Task: estimate the HLE17 result for MgZrCo<sub>2</sub>Ni<sub>2</sub> in P-4m2, #115 (superlattice with 2/2 periodicity).
Answer: net magnetic moment μ 0.36 μB per atom

Task: estimate the DFT (LDA) result for Rh<sub>4</sub>CuAl<sub>3</sub> in Pmmm, #47.
Answer: density of states N(E) averaged over approximately E<sub>F</sub> ± 0.4 eV 0.408 states/eV per atom

Q: What does DFT-PBEsol give for U<sub>2</sub>CuNiP<sub>4</sub> in P-4m2, #115 (superlattice with 1/1 periodicity)?
A: The mass per unit volume is 9.627 g/cm³, the mean NN distance is 2.525 Å, the lattice parameter a is 3.699 Å, the c-axis lattice parameter is 9.105 Å, the mean interatomic distance between nickel and its 4 nearest neighbouring atoms is 2.343 Å and the mean interatomic distance between copper and its 4 nearest neighbouring atoms is 2.343 Å.

Q: What does MACE-MPA-0 (machine-learned potential) give for MgCoPtIn in P4/mmm, #123 (superlattice with 2/2 periodicity)?
A: The average volume per atom is 15.8 Å3/atom.

Task: estimate the TASK result for ReSSe in F-43m, #216.
Answer: electron effective mass m* 0.44 mₑ

Q: What does DFT (LDA) give for wurtzite GaN in P6<sub>3</sub>mc, #186?
A: The electron effective mass m* is 0.17 mₑ.
Experiment gives it an electron mass of 0.2 m_e.

Q: What does HISS+SOC give for a sheet of LuOBr?
A: The calculated electronic band gap is 5.44 eV.

Q: What does DFT-PBEsol give for SrPb<sub>2</sub> in P-3m1, #164?
A: The isotropic shear modulus μ (Hill approximation) is 14.56 GPa, the modulus of elasticity (Hill average) is 38.18 GPa, the C<sub>11</sub> is 64.71 GPa, the C<sub>12</sub> is 25.31 GPa, the C<sub>13</sub> is 24.89 GPa and the C<sub>33</sub> is 36.72 GPa.